Crystal, System, Method, Remark, Result
H-terminated Ge(111) (one H per surface Ge atom), "etch step (*Ge)3Ge(OCH3) + H2O(g) → (*Ge)2Ge(OCH3)(OH) + *GeH (H2O breaking the Ge-Ge back bond), supercell cross-section 1.25 nm²", rev-vdW-DF2//r²SCAN+rVV10, r2SCAN+rVV10 missed its lab check on barriers, activation barrier relative to the adsorbed reactants 2.06 eV; barrier height relative to the separated reactants 1.74 eV; energy barrier for the reverse reaction 0.94 eV
α-quartz SiO₂(101̄0) surface with 7.6 vicinal Si-OH groups per nm², "etch step (*O)3Si(OH) + HF(g) + H2O(g) → (*O)3SiF + H2O(g) + H2O(g) (HF replacing OH, with H2O as the proton's relay), supercell cross-section 1.31 nm²", RPBE//r²SCAN+rVV10, r2SCAN+rVV10 missed its lab check on barriers; the saddle may be that of another motion, "activation barrier relative to the adsorbed reactants 1.49 eV; barrier height relative to the separated reactants 0.90 eV; reverse barrier from the adsorbed products 1.50 eV; overall activation energy (maximum energy rise from any state to any later state, desorption included) 1.49 eV"
(100) silicon with a 2×1 dimer reconstruction and every dimer atom singly H-terminated, "etch step H2O2(g) → H2O (near the surface, with no covalent bond to it) + O (on the site's neighbour Si and a further Si), with the surface's Si-Si and As-Si parted (the first reaction of H2O2 near the Si-Si back bond of (*Si)2(*SiH)SiH; doped with As; As in place of a subsurface Si, two bonds from the site), supercell cross-section 1.18 nm²", r²SCAN+rVV10, "this method missed its lab check on barriers; a state is metallic, and so sensitive to the k-mesh; another bond may react more easily; for very heavy doping, and the dopant's effect is uncertain by about 0.1 eV", activation barrier relative to the adsorbed reactants 0.22 eV; barrier height relative to the separated reactants -0.13 eV; energy barrier for the reverse reaction 3.97 eV; ΔE‡_overall (maximum of E_j − E_i with state j after state i) 0.22 eV
"AlN(0001) (top-layer Al sites: 75% Al-OH, 25% Al-H₂O)", "etch step *Al + *OH + HCl(g) → *Al-Cl + H2O(g) (HCl turning OH into H2O), supercell cross-section 1.00 nm²", r²SCAN+rVV10, "not checked against measurements; a higher saddle may lie on the way; other bonds change too; the polar slab has an unscreened field; the saddle covers only a later part of the step; the saddle may be that of another motion; the surface is metastable, as it has a lower form", energy barrier measured from the path's initial state 0.51 eV; barrier height relative to the separated reactants -0.36 eV